Task: estimate the r2SCAN result for Y_Gd in GdAg₂ [I4/mmm, #139] (sublattice concentration 1/9).
Answer: substitution energy -0.3 eV

Q: What does r2SCAN give for Te substituting for P (site 3 of 4) in In2PAs [P3m1] (1 in 12) (remark: doubtful)?
A: The substitution energy is 0.7 eV.

Task: estimate the PBEsol result for Pd substituting for Cu (next to 4 Al and 8 Cu) in Cu5Al4 [I4/mmm] (1 in 15).
Answer: substitution energy -1.3 eV

Task: estimate the r2SCAN result for Ir substituting for Pt in YbPt2 [Fd-3m] (1 in 16).
Answer: substitution energy 0.6 eV

Task: estimate the TM result for Ca_Ti in 1T-TiSe₂ [P3̄m1, #164] (sublattice concentration 1/9) (remark: doubtful: it includes the strain energy of another functional's geometry).
Answer: substitution energy 1.3 eV

Q: What does r²SCAN+rVV10 give for F_O (site 3 of 6) in alpha-CuI₂O₆ (sublattice concentration 1/24) (remark: doubtful: it includes the strain energy of another functional's geometry)?
A: The substitution energy is -0.6 eV.

Q: What does N12 give for Ti_In in ordered CuIn₀.₅Al₀.₅SSe [P1, #1] (sublattice concentration 1/4) (remark: doubtful: it includes the strain energy of another functional's geometry)?
A: The substitution energy is -0.7 eV.

Task: estimate the PBEsol result for O substituting for C (site 1 of 3) in Ti3MoC3N [R3m] (1 in 12).
Answer: substitution energy -3.2 eV

Task: estimate the r²SCAN+rVV10 result for Pt_Zn (site 1 of 2) in 4H-ZnS [P6₃mc, #186] (sublattice concentration 1/16).
Answer: substitution energy 3.3 eV

Q: What does r²SCAN+D3(BJ) give for S substituting for Te (site 1 of 4) in HfZrTa2Te8 [P-3m1] (1 in 24)?
A: The substitution energy is -1.0 eV.

Q: What does optB88-vdW give for Zn_Pt in La₄Pt [I4/m, #87] (sublattice concentration 1/5) (remark: doubtful: it includes the strain energy of another functional's geometry)?
A: The substitution energy is 1.5 eV.

Task: estimate the r2SCAN result for Pd_B in Mg₃BN₃ [P6₃/mmc, #194] (sublattice concentration 1/8).
Answer: substitution energy 5.8 eV